First-principles data

mercury tetraborate (HgB4O7) in Pmn2_1, No. 31 by r²SCAN → rms displacement along one axis at 0 K (Hg) 0.035 Å, rms displacement along one axis at 0 K (B) 0.048 Å, rms displacement along one axis at 0 K (O) 0.049 Å